Computed values

ordered Li2MgSi0.5Ge0.5O4 (space group Pm) by DFT (PBEsol) => mean distance from Mg to its 4 nearest neighbours 1.979 Å
Mg6SeTe5 (space group Cm) by DFT (PBEsol) => mean distance from Mg to its 4 nearest neighbours 2.754 Å